At the r²SCAN level, monoclinic Li10Hf2MoN8 (#11) shows a r2SCAN-calculated ε_inf of 5.50. At the r²SCAN level, kyawthuite (bismuth antimonate) shows a r2SCAN-calculated ε_inf of 4.84. At the r²SCAN level, tetragonal HgInAlTe4 (#82) shows a r2SCAN-calculated ε_inf of 8.83. At the r²SCAN level, chalcopyrite lithium gallium telluride shows a r2SCAN-calculated ε_inf of 6.66. According to r²SCAN, hexagonal HgXe3 (#194) has a r2SCAN-calculated ε_inf of 2.64. At the r²SCAN level, orthorhombic potassium triselenide (K2Se3) (#36) shows a r2SCAN-calculated ε_inf of 5.76. According to r²SCAN, cubic lanthanum oxyfluoride (#216) has a r2SCAN-calculated ε_inf of 3.54. According to r²SCAN, orthorhombic LiLa4AgO8 (#65) has a r2SCAN-calculated ε_inf of 4.73. At the r²SCAN level, monoclinic CuSe2Br (#14) shows a r2SCAN-calculated ε_inf of 8.10. At the r²SCAN level, tetragonal zinc iodide (ZnI2) (#122) shows a r2SCAN-calculated ε_inf of 4.27. At the r²SCAN level, NaSbBr2F2 (C2/c) shows a r2SCAN-calculated ε_inf of 3.56. According to r²SCAN, orthorhombic rubidium hydride (RbH) (#63) has a r2SCAN-calculated ε_inf of 2.86. At the r²SCAN level, monoclinic Na3ScBr6 (#5) shows a r2SCAN-calculated ε_inf of 3.05. According to r²SCAN, ZrPtSn (F-43m) has a r2SCAN-calculated ε_inf of 15.48. According to r²SCAN, tetragonal TlAgSe (#129) has a r2SCAN-calculated ε_inf of 12.73. At the r²SCAN level, trigonal CsScW2O8 (#164) shows a r2SCAN-calculated ε_inf of 2.84.